{"compound": "an isolated pair of neutral N and Sc atoms", "system": "lowest electronic state found, relative to the separate atoms", "method": "scalar-relativistic MP2", "remark": "not checked against measurements", "interaction energy ΔE_int at 0.1 Å [eV]": 10773.8, "interaction energy ΔE_int at 0.125 Å [eV]": 7560.7, "interaction energy ΔE_int at 0.15 Å [eV]": 5571.3, "interaction energy ΔE_int at 0.2 Å [eV]": 3275.7, "interaction energy ΔE_int at 0.25 Å [eV]": 2053.0, "interaction energy ΔE_int at 0.3 Å [eV]": 1357.3}
{"compound": "the reaction SiH4* → SiH3* + H* on Si-terminated tetragonal MoSi2(112) precovered with 7.3 O per nm²", "system": "1.24 nm² cell", "method": "harmonic transition-state theory on rev-vdW-DF2", "remark": "this method missed its lab check on clean surfaces' barriers; the layer has a lower arrangement that the search missed; the surface itself rearranges; counts from the reactant's rearranged layer; may include a further rebuilding of the surface", "log10 of the reactive sticking coefficient at 300 °C, neglecting site blocking by the layer": -5.8}
{"compound": "H adatom defect in free-standing monolayer InSe", "method": "rev-vdW-DF2", "favoured charge state q for EF in the middle of the gap [e]": 1}
{"compound": "amorphous indium gallium zinc oxide with an atomic ratio of In:Ga:Zn = 4:1:1", "system": "O atom (bonded to 3 In; 3.72 Å from the defect) at interstitial H (charge -1; as a hydroxyl; nearest metals Zn at 2.2 Å, In at 2.4 Å, In at 2.6 Å, Ga at 2.7 Å and Zn at 3.2 Å)", "method": "r2SCAN meta-GGA", "remark": "not checked against measurements; a learned potential made the glass; the structure isn't a minimum in HSE06; metals trap two of the electrons, and in HSE06 such forms are almost never as stable as charge +1; includes a lasting rearrangement of the glass; without the cell's charged background, about 0.2 eV higher per unit of positive charge; with the core hole its sign may differ", "initial-state chemical shift of the O 1s binding energy from its mean in the defect-free film [eV]": -0.29, "initial-state O 1s core-level shift (CLS) from the same atom's binding energy in the pristine structure [eV]": 0.14}
{"compound": "W-doped Σ11 (113)[1-10] symmetric tilt grain boundary in fcc Cu", "system": "solute coverage of one atom per 0.85 nm²", "method": "RPBE", "remark": "only its sign in r2SCAN was checked against measurements", "ΔW_sep per solute atom (Rice-Wang), solute at the most stable site of either fracture surface, negative for embrittlement [eV]": -0.12}
{"compound": "outward diffusion of N at the Al/Ir-terminated IrAl(110) surface", "system": "2.0 N atoms/nm², from its most stable site up to 2.15 Å deep to that on the surface", "method": "BEEF-vdW on rescaled rev-vdW-DF2 geometries", "remark": "not checked against measurements", "overall energy barrier without zero-point correction [eV]": 0.09}
{"compound": "MFM capacitor at V = 0 (film: Pca21 ZrO2 (001), both electrodes: VN (111) with N termination)", "system": "8 cation planes thick, rock-salt VN strained to fit the film, abrupt single-domain model, polarization counted from cubic fluorite, at the interface that the polarization points away from", "method": "r²SCAN+rVV10", "remark": "not checked against measurements; the electrode is strained by up to 5.0%; an electrode reconstructed; the film reconstructed here", "areal density of O(film)–V(electrode) contacts [per nm²]": 7.5, "minimum distance between O in the film and V in the electrode [Å]": 1.77, "avg. contact length, film O to electrode V [Å]": 1.91, "areal density of Zr(film)–N(electrode) contacts [per nm²]": 2.5, "minimum distance between Zr in the film and N in the electrode [Å]": 2.32, "avg. contact length, film Zr to electrode N [Å]": 2.39}
{"compound": "Li2AgAl intermetallic", "space_group": "F-43m", "system": "no grain boundaries, completely diffuse surface scattering, orientation average", "method": "r²SCAN + spin-orbit coupling + a Boltzmann size-effect model", "remark": "not checked against measurements; its bulk resistivity comes from a calculation that missed its lab check", "ρ_film (5 nm, 295 K) [μΩ-cm]": 14.8, "ρ_film (10 nm, 295 K) [μΩ-cm]": 10.9, "ρ_film (20 nm, 295 K) [μΩ-cm]": 8.74, "ρ_film (50 nm, 295 K) [μΩ-cm]": 7.43}